Computed values

compound, space group, theory, result
SrPdIO₆, "C2, no. 5", r2SCAN, mean Bader charge (Sr) 1.72 e; mean Bader charge (Pd) 1.31 e; mean Bader charge (I) 3.58 e; mean Bader charge (O) -1.10 e
AgZn2Ga3, Fddd, r2SCAN, width of hyperbolic range 0.00 eV; mean interband ε2 from 800 to 2500 nm 45
Ce₅Ga₂Ge, "I4/mcm, no. 140", r2SCAN, quadrupole coupling size (Ge) 25.6 MHz; highest NQR line (Ge) 4.27 MHz
Li₄AgGe, "Cmcm, no. 63", r2SCAN, states at the Fermi level 0.30 per eV per atom
PbCd₂HfO₆, "R3, no. 146", r2SCAN, field gradient Vzz (Pb) 4.04 ×10²¹ V/m²; field gradient's asymmetry (Pb) 0.00; field gradient Vzz (Hf) 3.38 ×10²¹ V/m²; field gradient's asymmetry (Hf) 0.00; quadrupole coupling size (Hf) 275 MHz; highest NQR line (Hf) 59.0 MHz
BaCuBi, "P6̄m2, no. 187", r2SCAN+rVV10, interband ε2 (0.5 eV) 1.0; interband ε2 (0.75 eV) 4.7; interband ε2 (1 eV) 5.1; interband ε2 (1.25 eV) 5.2; interband ε2 (1.5 eV) 7.3; interband ε2 (2 eV) 20
Zr₅CuIn₄, "P4/mmm, no. 123", r2SCAN, shear modulus 50.8 GPa; Young's modulus 131 GPa; Poisson ratio 0.29; density 7.76 g/cm³; hydrostatic bulk modulus 104 GPa; universal anisotropy index 0.49
La₅IrSn₂, "Pbam, no. 55", r2SCAN, field gradient Vzz (Sn) 5.39 ×10²¹ V/m²; field gradient's asymmetry (Sn) 0.15
ScZr₆Zn, "Amm2, no. 38", r2SCAN, interband ε2 (3 eV) 16; interband ε2 (5 eV) 6.7
C₁₈H₁₉NO₂, "P1̄, no. 2", r2SCAN+rVV10 shifted to the HSE06 gap, refractive index at long wavelengths 1.74; electronic permittivity 3.04; refractive index at 589 nm 1.79; birefringence at long wavelengths 0.209; birefringence at 589 nm 0.228; Abbe number 22
LaScPt₂Ga₂, "P3̄m1, no. 164", r2SCAN, interband ε2 (0.5 eV) 62; interband ε2 (0.75 eV) 40; interband ε2 (1 eV) 26; interband ε2 (1.25 eV) 20; interband ε2 (1.5 eV) 17; interband ε2 (2 eV) 9.8
strontium scandate, "Cmcm, no. 63", r2SCAN, bulk modulus 155 GPa
C₅H₁₁N, "P2₁/c, no. 14", r2SCAN+rVV10 shifted to the HSE06 gap, refractive index at 589 nm (along b) 1.60; refractive index at 589 nm (along c) 1.60; refractive index at 589 nm (perpendicular to the bc plane) 1.62
EuSi2O2N2, P1, r2SCAN, elastic constant (C45) -0.3 GPa; elastic constant (C46) 0.1 GPa; elastic constant (C56) 2.8 GPa
Hf2ZnN, P63/mmc, r2SCAN, bulk modulus 154 GPa
Ba₂NiPaO₆, "Fm3̄m, no. 225", r2SCAN+U, unscreened plasma energy of free electrons 2.32 eV; lowest plasmon 1.31 eV; width of clear window above plasmon 0.00 eV; sunlight absorbed by an opaque piece 78 %; daylight through a 10 nm film 95 %; mean interband ε2 from 800 to 2500 nm 2.6
Ba₃NiC₄, "C2/m, no. 12", r2SCAN, wavelength (dip in reflectance) 620 nm; reflectance (dip in reflectance) 30 %
Ta₂Se₈I, "I422, no. 97", r2SCAN+rVV10, volume 27 Å³/atom
Y₂Zn₃Si, "Pmc2₁, no. 26", r2SCAN, resistivity times mean free path along worst axis 98.2 ×10⁻¹⁶ Ω m²
Mg6ZnGa, Amm2, r2SCAN, states at the Fermi level per eV per atom of its element (Zn 3d) 0.006; states at the Fermi level per eV per atom of its element (Ga 4s) 0.077; states at the Fermi level per eV per atom of its element (Ga 4p) 0.46
FeTeS, Pmn21, HSE06, calculated least direct gap 1.86 eV; calculated band gap with spin-orbit coupling 1.14 eV; calculated least direct gap with spin-orbit coupling 1.83 eV
MnFeN₂, "I4̄2d, no. 122", r2SCAN, states at the Fermi level 0.34 per eV per atom
Mg₄TaRh₅, "P4/mmm, no. 123", r2SCAN, width of hyperbolic range 0.00 eV; mean interband ε2 from 800 to 2500 nm 40
Cr₃Si₄, "I4/mmm, no. 139", r2SCAN, absorption of a small sphere in water (400 to 700 nm) 8.1 μm²/μm³; absorption of a small sphere in water (700 to 1350 nm) 4.3 μm²/μm³